formula  space group  system  method  remark  result  experiment
FeO2Zn  Pna2_1  -  r²SCANh  -  theoretical direct gap Eg^dir 0.24 eV; calculated density 5.31 g/cm^3; E_hull (compound itself excluded from the hull) 92 meV per atom  -
Sr3Cu2WO9  P-3m1  -  r²SCAN+U  -  bulk modulus K 157 GPa  -
CsCl-type RuSi  Pm-3m  -  DFT-r2SCAN  -  calculated density 8.67 g/cm^3; E_hull (compound itself excluded from the hull) 13 meV per atom; cohesive energy Ec 6.12 eV atom⁻¹; N(EF) 0.12 per eV per atom  density = 8.5 g/cm³ (β, B2)
patronite S4V  -  -  r²SCAN+rVV10  -  calculated density 2.83 g/cm^3; E_hull (compound itself excluded from the hull) -28 meV per atom; cohesive energy Ec 4.11 eV atom⁻¹  density = 2.81 g/cm³ (patronite)
N4NiWZr  P-1  -  DFT-r2SCAN  -  mean atomic volume 12.1 Å^3/atom  -
CrMn2Pd13Zr2  P-62m  -  DFT-r2SCAN  the magnetic order is undecided  net spin moment 0.24 μB per atom  -
O6OsRu2  P4_2/mnm  -  DFT-r2SCAN  -  rigidity modulus 107 GPa; Young's modulus 283 GPa  -
La2N3Ru  Immm  -  DFT-r2SCAN  -  calculated density 7.50 g/cm^3; E_hull (compound itself excluded from the hull) -31 meV per atom; cohesive energy Ec 5.86 eV atom⁻¹; N(EF) 0.03 per eV per atom  -
F12Mn7S  P1  -  r²SCAN+U+rVV10  -  calculated density 3.90 g/cm^3; E_hull (compound itself excluded from the hull) 96 meV per atom  -
As3Cu2SrTa  P2_1/c  -  DFT-r2SCAN  -  calculated density 6.50 g/cm^3; cohesive energy Ec 4.30 eV atom⁻¹  -
Ge3Hf  Cmcm  -  DFT-r2SCAN  -  mean atomic volume 18.0 Å^3/atom  -
Ni3O5Sn  P-31m  -  r²SCAN+U+rVV10  -  theoretical direct gap Eg^dir 1.21 eV  -
Ir2O7Ti  P2  -  r²SCAN+rVV10  -  net spin moment 0.00 μB per atom  -
CoCu2SiTe4  I-42m  -  DFT-HSE06  -  theoretical direct gap Eg^dir 1.31 eV; theoretical Eg^SOC 1.15 eV  -
KMnTe2  I-4m2  -  r²SCANh  -  calculated density 4.25 g/cm^3  -
CaF2  P4_2/mnm  -  DFT-r2SCAN  -  calculated density 2.73 g/cm^3; E_hull (compound itself excluded from the hull) 83 meV per atom; cohesive energy Ec 5.44 eV atom⁻¹  CaF2 (Fm-3m): density = 3.18 g/cm³ (natural), cohesive energy = 370.6 kcal/mol (experimental atomization energy per formula unit)
Be2N2OSi  I-4m2  -  DFT-r2SCAN  -  mean atomic volume 7.8 Å^3/atom  -
OZn  Cmmm  -  DFT-r2SCAN  -  rigidity modulus 36 GPa; Young's modulus 100 GPa  OZn (P63mc): Young's modulus = 123 GPa; OZn (zincite, P63mc): shear modulus = 46.3 GPa (single crystal, 298 K, constant electric field)
FeGa3N4  P3m1  -  DFT-r2SCAN  -  calculated density 5.86 g/cm^3; E_hull (compound itself excluded from the hull) 34 meV per atom; cohesive energy Ec 4.54 eV atom⁻¹  -
AlGa2Rh5V2  R-3m  -  DFT-r2SCAN  -  formation energy per atom -0.67 eV atom⁻¹  -
Ba5CuC2O2  Cmcm  -  DFT-r2SCAN  -  mean atomic volume 30.6 Å^3/atom  -
IrMo3Te5  P-1  -  r²SCAN+rVV10  -  mean atomic volume 27.3 Å^3/atom  -
K4O4Pb  P-1  start: HSE06  GW (G0W0@HSE06)  -  theoretical Eg 4.59 eV  -
Bi3Ca5  P6_3/mcm  -  DFT-HSE06  -  theoretical Eg 0.00 eV  -